Cs2AuCl in R-3m
functional: DFT-PBEsol
volume: 43 Å³ per atom

LiBa2CuBi2 in P-6m2
functional: DFT-r2SCAN
volume: 32 Å³ per atom

FeCo3Ni2 in P2/m
functional: EAM (force field)
volume: 11 Å³ per atom

BaSrH2N2 in Amm2
functional: DFT-PBEsol
volume: 16 Å³ per atom

SrCu in R-3m
functional: r²SCAN+SOC
volume: 31 Å³ per atom

Mo3Sn in P4/mmm
functional: DFT-r2SCAN
volume: 17 Å³ per atom

Cs2Te in Fm-3m
functional: AM05
volume: 59 Å³ per atom

wurtzite Si0.5Ge0.5 in P63mc
functional: PET-OMat-S (machine-learned potential)
volume: 22 Å³ per atom